isolated Ru(ads) on biaxially strained Au(111) (ε = −3%, compressive) was studied in RPBE (remark: not checked against measurements), where its minimum activation energy for surface diffusion by hopping equals 0.125 eV.
Within rev-vdW-DF2, a single Mg adatom on NH-covered TiN(111) (θ_NH = 1 ML, occupying the next N layer's sites) (remark: the same calculation in r2SCAN+rVV10 missed its lab check on barriers; an idealized termination) is found to have a minimum activation energy for surface diffusion by hopping of 0.589 eV.
a single Ga adatom on Pd(111) was studied in GGA-PBEsol (remark: the same calculation in r2SCAN+rVV10 missed its lab check on barriers), where its minimum activation energy for surface diffusion by hopping equals 0.168 eV.
a single Al adatom on Ru(10-10) was studied in r²SCAN+rVV10 (remark: this method missed its lab check on barriers; the slab's magnetism may be an artefact), where its minimum activation energy for surface diffusion by hopping equals 0.380 eV and its hopping diffusion barrier along the second easiest direction equals 1.139 eV.
Within RPBE, a single Nb adatom on W(100) (remark: the same calculation in r2SCAN+rVV10 missed its lab check on barriers) is found to have a minimum activation energy for surface diffusion by hopping of 1.580 eV, a hopping diffusion barrier along the second easiest direction of 2.071 eV and an exchange diffusion barrier with a surface atom of 2.052 eV.
an individual cobalt adatom on a two-monolayer pseudomorphic nickel film on Cu(111) was studied in RPBE (remark: not checked against measurements; the added element's arrangement is assumed), where its minimum activation energy for surface diffusion by hopping equals 0.113 eV.
Within HSE06//r²SCAN+rVV10, one Zn adatom on Cl/Si(100)-(2×1) with Cl–Si–Si–Cl dimers (remark: the same calculation in r2SCAN+rVV10 missed its lab check on barriers) is found to have a minimum activation energy for surface diffusion by hopping of 0.416 eV.
a single W adatom on bare TaC(100) was studied in r²SCAN+rVV10 (remark: this method missed its lab check on barriers), where its minimum activation energy for surface diffusion by hopping equals 0.332 eV.
isolated Pt(ads) on biaxially strained Rh(111) (ε = −1.5%, compressive) was studied in GGA-PBEsol (remark: not checked against measurements), where its minimum activation energy for surface diffusion by hopping equals 0.193 eV.
Within r²SCAN+rVV10, a single Al adatom on Al(111) with Mo in a quarter of its top layer (remark: not checked against measurements; the saddle is unconfirmed; the slab's magnetism may be an artefact; the added element's arrangement is assumed) is found to have a minimum activation energy for surface diffusion by hopping of 0.485 eV.
a single Fe adatom on bare AlN(10-10) was studied in rev-vdW-DF2 (remark: the same calculation in r2SCAN+rVV10 missed its lab check on barriers), where its minimum activation energy for surface diffusion by hopping equals 0.211 eV and its hopping diffusion barrier along the second easiest direction equals 1.220 eV.
Within GGA-PBEsol, a single Y atom adsorbed on clean GaN(10-10) (remark: the same calculation in r2SCAN+rVV10 missed its lab check on barriers; the adatom is metastable, as it's lower once it enters or rearranges the surface) is found to have a minimum activation energy for surface diffusion by hopping of 0.966 eV and a hopping diffusion barrier along the second easiest direction of 2.952 eV.
Within rev-vdW-DF2, a single O adatom on bare CoSi2(111), ending in a Si-Co-Si trilayer (remark: the same calculation in r2SCAN+rVV10 missed its lab check on barriers) is found to have a minimum activation energy for surface diffusion by hopping of 0.538 eV.
Within RPBE, a single Ta adatom on Fe(100) (remark: the same calculation in r2SCAN+rVV10 missed its lab check on barriers) is found to have a minimum activation energy for surface diffusion by hopping of 0.500 eV and an exchange diffusion barrier with a surface atom of 0.644 eV.
Within RPBE, Sb adatom on θ-TaN(0001) with 1 ML NH at the next N sites (remark: the same calculation in r2SCAN+rVV10 missed its lab check on barriers; it may desorb before it hops; an idealized termination) is found to have a minimum activation energy for surface diffusion by hopping of 0.362 eV.
a single Cr adatom on bare MgO(100) was studied in r²SCAN+rVV10 (remark: this method missed its lab check on barriers), where its minimum activation energy for surface diffusion by hopping equals 0.221 eV.
Within GGA-PBEsol, a single Ge adatom on Ag(100) (remark: the same calculation in r2SCAN+rVV10 missed its lab check on barriers) is found to have a minimum activation energy for surface diffusion by hopping of 0.788 eV and an exchange diffusion barrier with a surface atom of 0.599 eV.
Within RPBE, a single N atom adsorbed on clean RuAl(110) (remark: the same calculation in r2SCAN+rVV10 missed its lab check on barriers) is found to have a minimum activation energy for surface diffusion by hopping of 1.126 eV.
a single Ge atom adsorbed on the pristine β-Mo2N(001) surface was studied in RPBE (remark: the same calculation in r2SCAN+rVV10 missed its lab check on barriers), where its minimum activation energy for surface diffusion by hopping equals 1.171 eV.
Within HSE06//r²SCAN+rVV10, one Ag adatom on H/Ge(100)-(2×1) with H–Ge–Ge–H dimers (remark: the same calculation in r2SCAN+rVV10 missed its lab check on barriers; it lies within the top layers, so is no ordinary adatom) is found to have a minimum activation energy for surface diffusion by hopping of 0.018 eV.
Within r²SCAN+rVV10, a single Sb atom adsorbed on the pristine β-Si3N4(0001) surface (remark: this method missed its lab check on barriers; the surface is metastable, as it has a lower form) is found to have a minimum activation energy for surface diffusion by hopping of 1.557 eV.
Within RPBE, a single Ge atom adsorbed on clean TiC(100) (remark: the same calculation in r2SCAN+rVV10 missed its lab check on barriers) is found to have a minimum activation energy for surface diffusion by hopping of 0.113 eV.
a single Co adatom on the Ta(110) surface whose outermost layer is one-quarter Cr was studied in r²SCAN+rVV10 (remark: not checked against measurements; functionals disagree on its spin; the added element's arrangement is assumed), where its minimum activation energy for surface diffusion by hopping equals 0.728 eV and its exchange diffusion barrier with a surface atom equals 1.054 eV.
Within rev-vdW-DF2, Ru/ML-WS2 (single adatom) at 3% biaxial tension (remark: the same calculation in r2SCAN+rVV10 missed its lab check on barriers) is found to have a minimum activation energy for surface diffusion by hopping of 0.988 eV.